Computed values

We ran HISS on a 2D sheet of CoC₄N₂H₄Cl₂ (space group Cmmm) (2 layers) and found that its max. atomic spin moment m_s is 2.690 μB. When a neutral C vacancy (site 2 of 2) in Ge2C (space group P21) (24-atom cell) is calculated with GFN1-xTB (tight binding), the DOS near E_F (about ±0.4 eV) is 0.212 states/eV per atom. We ran r2SCAN on N_S (site 6 of 6) in TaSn₄S₆Se₄ (space group P3m1) (1 in 18) and found that its DOS near E_F (about ±0.4 eV) is 0.277 states/eV per atom. When the (010) surface plane of K₂Cd₃SnP₄ (space group Cm) (6.4 Å film) is calculated with optB88-vdW, the vacuum work function is 4.26 eV. We ran PBEsol on the (112̄0) surface plane of TiCoSi₄ (space group R3̄m) (9.0 Å film) and found that its DOS near E_F (about ±0.2 eV) is 0.549 states/eV per atom. When the (100) surface plane of CdZnS₂ (space group P4̄m2) (5.9 Å film) is calculated with r2SCAN, the theoretical energy band gap is 2.34 eV. We ran optPBE-vdW on YAgSSe (space group P21) and found that its bulk modulus is 59 GPa. We ran HSE06 on the (010) surface plane of Cd₃HgSeTe₃ (space group Cm) (6.8 Å film) and found that its theoretical smallest direct gap is 1.944 eV. When In₆GaN₇ (space group I4̄m2) is calculated with HSE06, the theoretical largest spacing between adjacent energy levels near the Fermi level is 0.717 eV and the theoretical HOMO-LUMO gap is 0.717 eV. We ran r2SCAN+rVV10 on In substituting for Mo in MoO3-II (space group P21/m) (1 in 8) and found that its substitution energy is 7.37 eV. When the (100) surface of CoGe2 (space group C2/m) (3.6 Å film) is calculated with LDA, the theoretical energy band gap is 0.00 eV. In experiments on bulk CoGe2 (phase not stated), the band gap is 0 eV (metallic, no gap). We ran HSE06 on Sc substituting for Y in Y2Pd9Te (space group P4/mmm) (1 in 4) and found that its DOS near E_F (about ±0.4 eV) is 0.296 states/eV per atom. When neutral C_Sn in SnSi₅CGe₅ (space group Pmm2) (48-atom cell, from the pure elements) is calculated with r2SCAN, the formation energy is 1.34 eV. We ran r2SCAN+D3(BJ)-ATM on RaAs2O6 (space group P-31m) and found that its volume is 13.9 Å^3/atom. We ran v2-sregTM on the (010) surface plane of Hf₂Ta₃Si₄ (space group P2₁/c) (10.2 Å film) and found that its theoretical energy band gap is 0.00 eV. When Y4Ag2ZnAl (space group R-3m) is calculated with PET-OMat-S (machine-learned potential), the lowest Γ-point phonon frequency excluding acoustic modes (imaginary reported as negative) is 54.03 cm⁻¹.